Simulation summary

alpha-quartz SiO₂, interstitial Ag, charge +2, spin 1/2, about C2 symmetry, nucleus: O with 2 Si at 1.57 to 1.63 Å, 4.16 Å from the atom with the most spin, mean of 2 alike
functional: HSE06
¹⁷O hyperfine coupling (Axx + Ayy + Azz)/3: -0.69 MHz
¹⁷O axial hyperfine parameter b with A∥ = a + 2b: -1.63 MHz
electric quadrupole interaction constant eQV_zz/h of O-17: -5.31 MHz
EFG asymmetry (Vxx − Vyy)/Vzz: 0.12
atomic spin population (Voronoi partitioning): 0.009 electrons
integrated p spin density inside the atomic PAW sphere: 0.008 electrons